Relaxed structures from a DFT study of the aqueous cleavage of the Hf-N bond of HfF3-NHHf(OH)3 (a cluster model of the oxidised surface of a nitride of Hf) by H3PO4; 3 further explicit waters

They can include metastable forms and fragments. Learned potentials proposed many of the starting structures.

The reactants' complex (3 F, 13 H, 2 Hf, 1 N, 10 O and 1 P atoms, singlet), relaxed in B3LYP-D4 in a continuum of water:
30
pbc="F F F"
O 1.705 0.426 1.102
Hf 0.592 -1.183 1.74
O 2 -2.519 1.686
O 0.003 -1.393 3.642
N -0.505 -2.101 0.062
Hf -0.095 -1.553 -2.142
F -1.471 -2.864 -2.683
F 0.188 -0.927 -4.011
F 1.443 -2.781 -2.029
O -1.446 1.936 -0.228
P -0.277 2.875 -0.491
O 0.707 2.831 0.755
O -0.77 4.392 -0.498
O 0.445 2.639 -1.786
O -1.707 -0.071 -1.837
O 1.207 0.135 -1.58
O -1.169 0.213 1.695
H 2.658 0.452 1.279
H 2.661 -3.212 1.609
H 0.464 -1.974 4.264
H -1.512 -1.966 0.207
H 0.931 1.078 -1.805
H 1.104 1.915 0.929
H -1.335 4.642 0.253
H -1.627 0.736 -1.226
H -2.641 -0.332 -1.868
H -0.356 -3.115 0.105
H 1.543 0.199 -0.648
H -1.295 0.908 0.973
H -1.447 0.612 2.533

The products' complex (3 F, 13 H, 2 Hf, 1 N, 10 O and 1 P atoms, singlet), relaxed in B3LYP-D4 in a continuum of water:
30
pbc="F F F"
O 3.084 -0.45 2.626
Hf 1.456 -0.139 1.56
O -0.245 -1.062 2.076
O 2.049 -1.595 0.031
N 0.882 1.635 2.94
Hf -2.702 0.291 -1.118
F -3.892 -1.01 -2.024
F -3.606 1.87 -1.912
F -3.713 0.292 0.601
O 0.227 -0.978 -4.264
P 0.252 -0.453 -2.741
O -1.157 0.167 -2.487
O 1.342 0.568 -2.558
O 0.399 -1.725 -1.91
O -1.609 -1.418 -0.185
O -1.35 1.702 -0.035
O 1.206 1.188 0.081
H 3.984 -0.106 2.539
H 0.201 -0.266 -4.926
H 2.379 -2.472 0.285
H -0.024 2.042 2.688
H -1.614 2.045 0.833
H 1.567 2.398 2.896
H -0.856 -1.702 -0.778
H -1.202 -1.31 0.722
H -0.336 -1.71 2.79
H 0.816 1.359 3.925
H -0.349 1.541 0.003
H 1.427 -1.7 -0.78
H 1.384 0.997 -0.877

An intermediate (3 F, 13 H, 2 Hf, 1 N, 10 O and 1 P atoms, singlet), relaxed in B3LYP-D4 in a continuum of water:
30
pbc="F F F"
O -1.216 2.619 0.792
Hf 0.405 2.51 -0.477
O 1.733 3.235 0.737
O 0.383 3.862 -1.929
N 1.662 0.734 -0.918
Hf 1.657 -1.181 0.317
F 2.712 -0.268 1.707
F 1.545 -2.991 1.225
F 3.154 -1.838 -0.812
O -2.416 0.501 1.44
P -1.73 -0.76 0.831
O -2.376 -1.933 1.645
O -1.968 -0.885 -0.66
O -0.216 -0.712 1.118
O 0.35 -1.963 -1.347
O -1.021 1.324 -1.793
O -0.909 -4.056 1.716
H -1.126 3.18 1.578
H 2.429 3.484 1.351
H 0.853 4.707 -1.901
H 2.637 1.059 -0.913
H -1.951 1.4 1.176
H 0.005 -3.742 1.528
H 1.481 0.451 -1.888
H 0.63 -1.934 -2.275
H -0.592 -1.632 -1.294
H -1.75 1.834 -2.18
H -1.423 0.479 -1.432
H -1.829 -2.797 1.651
H -1.114 -4.685 1.006

An intermediate (3 F, 13 H, 2 Hf, 1 N, 10 O and 1 P atoms, singlet), relaxed in B3LYP-D4 in a continuum of water:
30
pbc="F F F"
O -2.526 0.487 -2.224
Hf -1.377 1.585 -1.034
O -0.644 3.017 -2.666
O -2.635 2.974 -0.525
N -1.667 0.181 0.666
Hf -0.595 -1.809 0.978
F -1.947 -2.222 2.366
F -1.297 -2.351 -0.792
F 0.242 -3.637 1.269
O 1.262 -1.069 0.024
P 1.887 -0.429 1.314
O 2.195 1.031 1.191
O 3.22 -1.179 1.686
O 0.763 -0.805 2.327
O 0.43 0.526 -1.854
O 2.852 -3.75 1.966
O 0.274 2.446 0.197
H -2.353 -0.384 -2.607
H -0.063 2.691 -3.374
H -3.111 3.796 -0.375
H -1.55 0.707 1.54
H 1.907 -3.831 1.702
H -2.663 -0.068 0.642
H 3.123 -2.184 1.793
H -1.291 3.607 -3.086
H 0.311 0.045 -2.688
H 3.345 -4.275 1.317
H 1.044 1.908 0.584
H 0.026 3.108 0.862
H 0.84 -0.117 -1.197

An intermediate (3 F, 13 H, 2 Hf, 1 N, 10 O and 1 P atoms, singlet), relaxed in B3LYP-D4 in a continuum of water:
30
pbc="F F F"
O 0.196 -3.439 0.295
Hf 0.397 -1.475 0.093
O -0.742 -1.333 2.068
O -1.283 -1.04 -1.022
N 0.852 0.583 0.872
Hf -0.732 2.224 0.918
F -2.154 3.621 1.132
F -1.16 1.287 2.665
F 0.625 3.493 1.608
O -0.972 0.785 -2.899
P 0.053 1.929 -2.507
O 1.48 1.253 -2.439
O 0.039 3.007 -3.525
O -0.312 2.41 -1.083
O -2.441 0.954 0.177
O 2.29 -1.895 1.344
O 1.597 -1.182 -1.529
H 0.313 -4.097 0.991
H -1.02 -0.454 2.416
H -1.858 -1.754 -1.337
H 1.226 0.525 1.824
H -1.087 0.057 -2.21
H -1.447 -1.969 2.272
H 1.626 0.935 0.299
H -2.125 0.12 -0.291
H -3.119 0.685 0.816
H 3.033 -1.27 1.381
H 2.679 -2.784 1.295
H 1.526 0.299 -2.081
H 2.519 -1.478 -1.543

The products' complex (3 F, 13 H, 2 Hf, 1 N, 10 O and 1 P atoms, singlet), relaxed in B3LYP-D4 in a continuum of water:
30
pbc="F F F"
O -0.822 1.575 -1.526
Hf 0.536 0.106 -1.841
O 1.502 -0.998 1.817
O 2.021 0.128 -3.144
N -0.802 -0.33 -3.747
Hf -0.361 -1.133 3.004
F 0.433 -2.885 3.533
F -2.171 -1.501 3.715
F 0.337 -0.265 4.644
O 0.927 2.446 1.501
P -0.576 2.228 1.953
O -0.888 3.075 3.131
O -1.488 2.65 0.73
O -0.773 0.71 2.148
O -1.155 -2.076 1.149
O 1.727 0.625 -0.199
O -0.057 -1.695 -1.151
H -1.214 2.107 -2.234
H 1.614 -0.386 1.015
H 2.069 0.476 -4.045
H -1.786 -0.484 -3.508
H 1.254 1.774 0.817
H 2.073 -1.771 1.686
H -0.785 0.438 -4.425
H -2.109 -2.187 1.014
H -0.49 -1.166 -4.251
H 2.669 0.786 -0.363
H -1.242 2.211 -0.155
H -0.728 -1.928 0.237
H 0.285 -2.53 -1.504
